At the r2SCAN meta-GGA level, Sc3Au2Zn2 in #65 shows an imaginary part of the interband dielectric function at 0.5 eV of 76, an imaginary part of the interband dielectric function at 0.75 eV of 51, an imaginary part of the interband dielectric function at 1 eV of 32, an imaginary part of the interband dielectric function at 1.25 eV of 20, an imaginary part of the interband dielectric function at 1.5 eV of 14 and an imaginary part of the interband dielectric function at 2 eV of 7.6.

According to r2SCAN meta-GGA, La2Pd3 in Cmce has an imaginary part of the interband dielectric function at 0.5 eV of 53, an imaginary part of the interband dielectric function at 0.75 eV of 49, an imaginary part of the interband dielectric function at 1 eV of 28, an imaginary part of the interband dielectric function at 1.25 eV of 20, an imaginary part of the interband dielectric function at 1.5 eV of 20 and an imaginary part of the interband dielectric function at 2 eV of 17.

According to r2SCAN meta-GGA, Ba2CuZn3Ge4 in #115 has an imaginary part of the interband dielectric function at 3 eV of 16 and an imaginary part of the interband dielectric function at 5 eV of 8.0.

At the r2SCAN meta-GGA level, TiNbPd in #164 shows an imaginary part of the interband dielectric function at 3 eV of 18 and an imaginary part of the interband dielectric function at 5 eV of 9.1.

At the r2SCAN meta-GGA level, Sc4Ir2PtZn in #166 shows an imaginary part of the interband dielectric function at 3 eV of 7.1 and an imaginary part of the interband dielectric function at 5 eV of 15.

According to r2SCAN meta-GGA, Ru3Rh3Pt in #176 has an imaginary part of the interband dielectric function at 3 eV of 28 and an imaginary part of the interband dielectric function at 5 eV of 5.9.

According to r2SCAN meta-GGA, Ca2Cu7Al in P-4m2 has an imaginary part of the interband dielectric function at 0.5 eV of 115, an imaginary part of the interband dielectric function at 0.75 eV of 50, an imaginary part of the interband dielectric function at 1 eV of 39, an imaginary part of the interband dielectric function at 1.25 eV of 19, an imaginary part of the interband dielectric function at 1.5 eV of 16 and an imaginary part of the interband dielectric function at 2 eV of 7.5.

At the r2SCAN meta-GGA level, Hf2TaRu5B2 in #127 shows an imaginary part of the interband dielectric function at 0.5 eV of 15, an imaginary part of the interband dielectric function at 0.75 eV of 11, an imaginary part of the interband dielectric function at 1 eV of 9.3, an imaginary part of the interband dielectric function at 1.25 eV of 13, an imaginary part of the interband dielectric function at 1.5 eV of 16 and an imaginary part of the interband dielectric function at 2 eV of 25.

At the r2SCAN meta-GGA level, Ca2Pt4CuAl3 in #115 shows an imaginary part of the interband dielectric function at 3 eV of 8.8 and an imaginary part of the interband dielectric function at 5 eV of 5.9.

At the r2SCAN meta-GGA level, La2Ag2SnSi in #156 shows an imaginary part of the interband dielectric function at 0.5 eV of 7.0, an imaginary part of the interband dielectric function at 0.75 eV of 7.4, an imaginary part of the interband dielectric function at 1 eV of 21, an imaginary part of the interband dielectric function at 1.25 eV of 27, an imaginary part of the interband dielectric function at 1.5 eV of 41 and an imaginary part of the interband dielectric function at 2 eV of 18.

According to r2SCAN meta-GGA, Zr4In3Al in #123 has an imaginary part of the interband dielectric function at 0.5 eV of 48, an imaginary part of the interband dielectric function at 0.75 eV of 21, an imaginary part of the interband dielectric function at 1 eV of 23, an imaginary part of the interband dielectric function at 1.25 eV of 20, an imaginary part of the interband dielectric function at 1.5 eV of 19 and an imaginary part of the interband dielectric function at 2 eV of 16.

According to r2SCAN meta-GGA, CaLa2Pd3 in #123 has an imaginary part of the interband dielectric function at 3 eV of 8.0 and an imaginary part of the interband dielectric function at 5 eV of 8.5.

According to r2SCAN meta-GGA, ScRuGa5 in #123 has an imaginary part of the interband dielectric function at 3 eV of 17 and an imaginary part of the interband dielectric function at 5 eV of 9.5.

According to r2SCAN meta-GGA, YPdZn in #63 has an imaginary part of the interband dielectric function at 0.5 eV of 49, an imaginary part of the interband dielectric function at 0.75 eV of 38, an imaginary part of the interband dielectric function at 1 eV of 39, an imaginary part of the interband dielectric function at 1.25 eV of 26, an imaginary part of the interband dielectric function at 1.5 eV of 19 and an imaginary part of the interband dielectric function at 2 eV of 11.

According to r2SCAN meta-GGA, Zr3Zn2 in P4/mmm has an imaginary part of the interband dielectric function at 3 eV of 17 and an imaginary part of the interband dielectric function at 5 eV of 7.9.

According to r2SCAN meta-GGA, Fe7GaN2 in #225 has an imaginary part of the interband dielectric function at 0.5 eV of 58, an imaginary part of the interband dielectric function at 0.75 eV of 45, an imaginary part of the interband dielectric function at 1 eV of 33, an imaginary part of the interband dielectric function at 1.25 eV of 23, an imaginary part of the interband dielectric function at 1.5 eV of 22 and an imaginary part of the interband dielectric function at 2 eV of 15.